First-principles data

Formula & System & Functional & Remark & Result \\
\hline
loss of one H atom from adsorbed H$_{2}$O to the Mo(110) surface, leaving OH* and H*, at an oxygen precoverage of 8.0 atoms per nm² & 1.12 nm² surface supercell & harmonic transition-state theory on r2SCAN+rVV10//rev-vdW-DF2 & the same calculation in rev-vdW-DF2 missed its lab check on clean surfaces' barriers; the barrier may be too high, as the path starts above the reactants' lowest state & base-10 logarithm of the forward reaction rate constant in s⁻¹ at 200 °C 6.6; base-10 logarithm of the forward reaction rate constant in s⁻¹ at 300 °C 7.7; base-10 logarithm of the forward reaction rate constant in s⁻¹ at 400 °C 8.6; 300 °C reverse rate constant per site at unit coverages, log10(k/s⁻¹) -1.5 \\
the reaction H2* + I* → HI* + H* on N/Ti-terminated TiN(100) & - & harmonic transition-state theory on r2SCAN+rVV10//rev-vdW-DF2 & the same calculation in rev-vdW-DF2 missed its lab check on barriers; no saddle, and the path may rise further & common logarithm of the rate constant of the forward reaction in s⁻¹ per site, at 200 °C and unit coverages -7.7; common logarithm of the rate constant of the forward reaction in s⁻¹ per site, at 300 °C and unit coverages -4.2; common logarithm of the rate constant of the forward reaction in s⁻¹ per site, at 400 °C and unit coverages -1.8; 300 °C reverse rate constant per site at unit coverages, log10(k/s⁻¹) 13.0 \\
isolated neutral Ga–Ta atom pair & lowest state found, referenced to the free atoms & scalar-relativistic Hartree-Fock & not checked against measurements; lacks spin-orbit coupling, which matters here & interaction energy ΔE$_{int}$ at 1 Å 171.4 eV; interaction energy ΔE$_{int}$ at 1.1 Å 109.8 eV; interaction energy ΔE$_{int}$ at 1.2 Å 71.55 eV; interaction energy ΔE$_{int}$ at 1.3 Å 47.32 eV; interaction energy ΔE$_{int}$ at 1.4 Å 31.61 eV; interaction energy ΔE$_{int}$ at 1.5 Å 21.39 eV \\
a-InZnO (In:Zn = 1:1) & O atom (bonded to 1 In and 3 Zn; 2.91 Å from the defect) at an O vacancy holding one H (charge +1; as H on metal; the missing O was bonded to 3 In and 1 Zn; nearest metals Zn at 1.9 Å, In at 2.2 Å, In at 2.6 Å, In at 2.7 Å and Zn at 2.7 Å) & HSE06 on r2SCAN geometries & such values missed their lab check; a learned potential made the glass & ¹⁷O C_Q 1.44 MHz \\